formula & case & theory & remark & binding energy (positive if bound) relative to 2 separate atoms of interstitial H 4.6 Å into the amorphous Al2O3 (Fermi level at the VBM of 4H-SiC) [eV] \\
\hline
an O vacancy with added 2 H near the interface of Al2O3 on 4H-SiC(0001) & 0.8 Å into the amorphous Al2O3 from interface 1, the Si face, (0001), of 4H-SiC against Al2O3 & r²SCAN & one site in one model; a lower structure may be missing; not checked against measurements & 1.39 \\